Crystal & Space group & System & Theory & Remark & Result & observed \\
\hline
BNbSi$_{2}$ & R3m, No. 160 & external pressure of 8 GPa & DFT (PBE) & - & mean atomic volume 13.3 Å^3/atom & - \\
double perovskite Cs2AgInBr6 & Fm-3m & at 1.5 GPa & DFT (PBEsol) & without LO-TO splitting & ω$_{max}$(Γ) 189 1/cm & - \\
La$_{2}$FeAlO$_{6}$ & R$\bar{3}$, No. 148 & uniaxial strain ∥ [0001]: -3% & SevenNet-0 (machine-learned potential) & - & strain energy E$_{s}$ 7.945 meV atom⁻¹; σ$_{uniaxial}$ (tensile > 0) -7.214 GPa & - \\
ordered Ga$_{0.4}$Al$_{0.6}$P & R3m, No. 160 & - & r2SCAN meta-GGA & - & mean atomic volume 20.4 Å^3/atom & - \\
WSSe & P$\bar{3}$m1, No. 164 & (0001) in-plane biaxial strain of +2% & PET-MAD-S 1.6+D3(BJ) (machine-learned potential) & - & mean atomic volume 19.9 Å^3/atom & - \\
WNb$_{2}$ & P$\bar{3}$m1, No. 164 & - & PET-OMAD-S (machine-learned potential) & - & lowest optical-branch frequency at the BZ center (negative for an imaginary mode) 127.5 1/cm & - \\
trigonal Te & P3121 & -2% biaxial strain in the (0001) plane & PBE+D3(BJ) & - & lattice parameter along the a axis 4.216 Å; c 6.043 Å; ρ 6.834 g/cm3; out-of-plane strain normal to (0001) 1.546 % & unstrained Te (hexagonal-rhombohedral, P3121): density 6.25 g/cm³; unstrained Te (trigonal, P3121): a = 4.46, c = 5.95 Å \\
IrCoSi2 & P21 & -1% uniaxial strain along [100] & PET-OMat-S (machine-learned potential) & - & mean atomic volume 12.3 Å^3/atom & - \\